Simulation summary

compound & symmetry & case & theory & remark & result \\
\hline
alpha-quartz SiO2 & P3221 & Hf on Si's site next to interstitial O, in its lowest form at each charge & HSE06 & not checked against measurements & transition level above valence band (-1/-2) 4.22 eV \\
ZnSe (F-43m) with In on 6.25% of the Zn sites (1.4×10²¹ cm⁻³) & - & periodic array of neutral dopants, at the undoped r2SCAN lattice, no spin-orbit coupling & LAK on r2SCAN geometries & not checked against measurements; its carriers are neither clearly free nor bound & mean energy of the majority-spin In s level in the conduction band (above the valence band edge) 2.33 eV; bottom of the majority-spin In s level in the conduction band (above the valence band edge) 2.01 eV; top of the majority-spin In s level in the conduction band (above the valence band edge) 2.40 eV; filling of the majority-spin In s level in the conduction band 97 %; share on In of the majority-spin In s level in the conduction band 39 % \\
uncoated rutile-phase SnO2(110) & - & ordered monolayer of the thiol C6H6S (R-SH → RS* + H*, R = phenyl, H* on a surface anion), 4.66 molecules per nm², 2 per cell & BEEF-vdW on rev-vdW-DF2 geometries & not checked against measurements; sensitive to the slab's thickness & reaction energy per molecule (from the uncoated surface and the gas, negative if favourable) -0.96 eV \\
splitting of GeH(SiH3)(OH)-SiH3 (model cluster for SiGe) at its Ge–Si bond by the HF2⁻ anion together with the NH4⁺ cation in aqueous medium & - & 3 further explicit waters, etchant at 1 mol/L, its parts already together, direct path with no adduct & r2SCAN-D4/SMD//B3LYP-D4 & this method missed its lab check; the change with temperature is unreliable; ωB97M-V's barriers for Ge and SiGe are far above those from measured etch rates & log10 of the Eyring rate per bond in s⁻¹ (80 °C, 1 mol/L of preassociated etchant) -8.2 \\
cubic BAs & - & substitutional Pb on the B site & r2SCAN with HSE06 band edges & spin-orbit coupling matters here, and is left out; may be too deep; only probably shallow; this method missed its lab check & transition level above valence band (+1/0) 1.74 eV; transition level below conduction band (+1/0) 0.09 eV \\
GaMe3 adsorbed on fluorinated wurtzite ZnO(0001), with 5.6 bridging F per nm² & - & coverage 0.92 per nm², intact & RPBE-D3//r2SCAN+rVV10 & not checked against measurements; the slab has an unscreened polarization field & adsorption energy (negative if bound) -1.17 eV \\
zinc-blende ZnSe & F-43m & F on Se's site, charge +1, F relaxed off the site, no free-carrier scattering & r2SCAN + T-matrix and Boltzmann transport & this method missed its lab check on dopants that give free carriers; the defect's scattering is probably a little low; rough, as a distortion around the defect is nearly unstable & lattice thermal conductivity at 300 K (1e17 defects/cm³) 18.1 W/(m K); lattice thermal conductivity at 300 K (1e18 defects/cm³) 17.8 W/(m K); lattice thermal conductivity at 300 K (1e19 defects/cm³) 15.3 W/(m K); lattice thermal conductivity at 300 K (1e20 defects/cm³) 8.68 W/(m K); lattice thermal conductivity at 300 K (1e21 defects/cm³) 3.34 W/(m K) \\
SiGe:Zn (F-43m, N_Zn = 7.3×10²⁰ cm⁻³, 3.12% of Ge sites) & - & ordered alloy, periodic array of neutral dopants, at the undoped r2SCAN lattice, no spin-orbit coupling & TASK on r2SCAN geometries & not checked against measurements & dopant scattering potential for holes (rms matrix element times cell volume, between states 0.57 Å⁻¹ apart and 0.34 eV from the band edge) 160 eV Å³ \\